First-principles data

r2SCAN+rVV10 gives polar orthorhombic (Pca21) ZrO2 with Ba on 3.12% of the cation sites and compensating vacancies on 1.56% of the O sites ((001) film at +2% biaxial strain, one quasi-random Zr31BaO63 cell) an effective coordination number of Ba of 7.0, a d_mean(Ba), bond length of 2.619 Å, an effective coordination number of Zr of 6.4, a d_mean(Zr), bond length of 2.152 Å, an effective coordination number of O of 3.2 and a d_mean(O), bond length of 2.153 Å.
r2SCAN+rVV10 predicts that polar orthorhombic (Pca21) HfO2 with Ba on 3.12% of the cation sites and compensating vacancies on 1.56% of the O sites (clamped to the polar phase's (111) plane at +1% biaxial strain, in its own lowest orientation, one quasi-random Hf31BaO63 cell) has an effective coordination number of Ba of 7.0, a d_mean(Ba), bond length of 2.597 Å, an effective coordination number of Hf of 6.6, a d_mean(Hf), bond length of 2.134 Å, an effective coordination number of O of 3.3 and a d_mean(O), bond length of 2.134 Å.